Q: What does HSE06 give for a Ti dopant on a C site in 4H-SiC (4H polytype, hexagonal (h) C site, charge +1, 1 unpaired electron, Ti relaxed off the site, like an interstitial beside a vacancy) (remark: from a small supercell, whose images affect the defect strongly)?
A: The minimum principal value of the onsite force-constant tensor Φii of the titanium atom is 20.5 eV/Å², the on-site IFC of Ti (intermediate axis) is 30.7 eV/Å² and the maximum principal value of the onsite force-constant tensor Φii of the titanium atom is 30.9 eV/Å².

Task: estimate the harmonic transition-state theory on rev-vdW-DF2 result for (CH₃)₃CNH₂(ads) → (CH₃)₃CNH(ads) + H(ads) on Mo(110) at a CH₂CHCH₂ precoverage of 2.7 nm⁻² (1.12 nm² cell) (remark: this method missed its lab check on clean surfaces' barriers; the barrier may be too high, as the path starts above the reactants' lowest state; any barrier to entering the layer is left out; may be too fast, as any rise to the separated fragments isn't counted).
Answer: log10 of the reactive sticking coefficient at 300 °C, neglecting site blocking by the layer -3.1

Q: What does PBEsol on HSE06 geometries give for an Au dopant on a Ga site in zinc-blende GaP (charge -1, spin 1/2, about Cs symmetry, nucleus: P with 4 Ga at 2.36 to 2.38 Å, 7.69 Å from the atom with the most spin, mean of 2 alike) (remark: the isotropic part lacks core polarization; in a test radical the isotropic part was over 25% off the all-electron value)?
A: The isotropic hfcc a(³¹P) is 28.5 MHz and the dipolar ³¹P hyperfine coupling T (A∥ = A_iso + 2T) is 9.86 MHz.

Q: What does CCSD(T)//ωB97X-D3(BJ) give for gaseous SnMe3(NHMe) (name: trimethyl(methylamido)tin) (remark: not checked against measurements; the ion is at best metastable)?
A: The EA (adiabatic) is -0.53 eV and the anion vertical detachment energy is 0.78 eV.